DFT results

r2SCANh run on GaKPH (P3m1, No. 156) finished: theoretical largest spacing between adjacent energy levels near the Fermi level = 2.883 eV, theoretical gap between the highest occupied and lowest unoccupied levels = 2.883 eV
PBEsol run on Au₄Ca₅Ge (P4/mmm, No. 123), (110)-oriented surface, 5.0 Å thick (remark: doubtful) finished: density of states within about 0.2 eV of the Fermi energy = 0.586 states/eV per atom
HSE06 run on CrW, slab model of the (001) surface, about 12 Å thick, with tantalum in place of the outermost tungsten finished: work function φ = 4.45 eV
r2SCAN+SOC run on Pd₂ZrBaSb₂ (P3̄m1, No. 164) (remark: doubtful: it includes the strain energy of another functional's geometry) finished: formation energy from the elements = -0.98 eV atom⁻¹
HSE06 run on Al₂CoHf, slab model of the (001) surface, ca. 13 Å thick, in the ordered crystal's own setting, outermost Al sites occupied by In finished: work function φ = 3.74 eV
rev-vdW-DF2 run on Zn₇SSe₆ (Imm2, No. 44), V(Zn)⁰ (site 3 of 4), 28-atom cell, chemical potentials of the pure elements (remark: doubtful: it includes the strain energy of another functional's geometry) finished: defect formation enthalpy ΔHf = 3.07 eV
r2SCAN run on Na₂Te₂AsPO₁₀ (P1, No. 1) finished: density ρ = 4.294 g cm⁻³, mean NN distance = 1.774 Å, a-axis length = 5.692 Å, lattice parameter b = 6.592 Å, c-axis length = 6.951 Å, mean interatomic distance between phosphorus and its 4 nearest neighbouring atoms = 1.546 Å
PBEsol run on ordered Cd₀.₇₅Zn₀.₂₅S (R3m, No. 160), Znᵢ⁰, 32-atom cell, chemical potentials of the pure elements finished: defect formation enthalpy ΔHf = 2.46 eV